BaCd2AgGe in I4mm by DFT-PBEsol -> bulk resistivity at room temperature 17.8 μΩ cm
trigonal PdAuSn2 in P-3m1, #164 by DFT-r2SCAN -> bulk resistivity at room temperature 12.4 μΩ cm
hexagonal Nb2BAs in P63/mmc, #194 by DFT-PBEsol -> bulk resistivity at room temperature 26.1 μΩ cm
trigonal ScPd2Mg2 in P-3m1, #164, cell parameters taken from ScPd2In2 by DFT-r2SCAN -> bulk resistivity at room temperature 15.3 μΩ cm
rhombohedral Ni3Zn3Al in R-3m, #166 by DFT-r2SCAN -> bulk resistivity at room temperature 15.5 μΩ cm
orthorhombic MoPd2 in Cmcm, #63 by DFT-PBEsol -> bulk resistivity at room temperature 16.2 μΩ cm
monoclinic TaNb3 in P2/m, #10, cell parameters taken from TaMo3 by DFT-PBEsol -> bulk resistivity at room temperature 13.3 μΩ cm
PdSn in P213 by DFT-r2SCAN -> bulk resistivity at room temperature 66.1 μΩ cm
trigonal TiVRuC in P-3m1, #164 by DFT-r2SCAN -> bulk resistivity at room temperature 50.3 μΩ cm
rhombohedral Zr2CO in R-3m, #166, under 4 GPa by DFT-PBEsol -> bulk resistivity at room temperature 14.1 μΩ cm
Pd3Rh in Pm-3m by DFT-PBEsol -> bulk resistivity at room temperature 7.4 μΩ cm
tetragonal NbAu3 in P4/mmm, #123 by DFT-PBEsol -> bulk resistivity at room temperature 11.6 μΩ cm
monoclinic TiCu2Al3 in Pm, #6 by DFT-PBEsol -> bulk resistivity at room temperature 14.8 μΩ cm
AlLaCu in P4/nmm by DFT-PBEsol -> bulk resistivity at room temperature 44.7 μΩ cm
tetragonal ZrInSe in P4/nmm, #129 by DFT-PBEsol -> bulk resistivity at room temperature 30.3 μΩ cm
TiNbN2 in Pmm2 by DFT-PBEsol -> bulk resistivity at room temperature 25.2 μΩ cm